DFT results

formula	space group	functional	remark	volume [Å³ per atom]
Ta2W2Nb	I4mm	PET-OMAD-S (machine-learned potential)	-	16.8
V2GeO	R3m	HSE06	doubtful: the cell isn't fully relaxed	11.2